## a free-standing (-111) film of 6 cation layers cut from monoclinic (P21/c) Hf0.5Zr0.5O2, Hf and Zr in alternate planes, bare, doped with 1 Si for Hf per 44 Å² cell, dopants in the outermost cation layer
r2SCAN on r2SCAN+rVV10 geometries results
remark: the same calculation in r2SCAN+rVV10 missed its lab check
segregation energy relative to the film center (negative = favorable): -1.113 eV per Si

## unsupported (-111) nanosheet comprising 6 cationic layers of m-HfO2 (P21/c), bare, doped with 1 Si for Hf per 44 Å² cell, dopants in the second cation layer
one-shot HSE06 on r2SCAN+rVV10 orbitals and geometries results
remark: the same calculation in r2SCAN+rVV10 missed its lab check
segregation energy relative to the film center (negative = favorable): -0.077 eV per Si